Computed values

| Formula | Case | Theory | Remark | Result |
|---|---|---|---|---|
| amorphous InGaZnO_x (In/Ga/Zn molar ratio 1/2/1) | O atom (bonded to 3 Ga and 1 Zn; 3.90 Å from the defect) at interstitial H (charge -1; as a hydroxyl; nearest metals Zn at 2.3 Å, Ga at 2.4 Å, Zn at 2.9 Å, In at 2.9 Å and Ga at 3.0 Å) | DFT-r2SCAN | such values missed their lab check; a learned potential made the glass; metals trap two of the electrons, and in HSE06 such forms are almost never as stable as charge +1; includes a lasting rearrangement of the glass | quadrupole coupling C_Q of ¹⁷O 2.22 MHz; field-gradient asymmetry η 0.69 |
| bare TiN(100) surface | reaction MoO2Cl2 → MoO2Cl* + Cl* at a full inhibitor layer of thiophene (bound by thiophene → C4H3S* + ½ H2; 3.9 per nm²), 1.78 nm² cell | optB88-vdW//r2SCAN+rVV10 | not checked against measurements; its electronic state is in doubt; other bonds change too | reaction energy (from the separated reactants to the adsorbed products) -1.86 eV |
| magnesium- and tantalum-doped TiO2 anatase (1 Mg and 2 Ta in place of titanium in 16 formula units) | lowest arrangement found, stress-free | r2SCAN+rVV10 | this method missed its lab check; the rutile cell can't hold a distortion that may lower it; these methods wrongly put other TiO2 phases below rutile | energy relative to the rutile phase 10.8 meV per formula unit |
| gaseous Ir(NMe2)3 | name: tris(dimethylamido)iridium | r2SCAN-D4//ωB97X-D3(BJ) | not checked against measurements | vertical ionization energy 6.49 eV; adiabatic ionization energy 6.49 eV; adiabatic electron affinity -0.09 eV; anion vertical detachment energy 0.84 eV |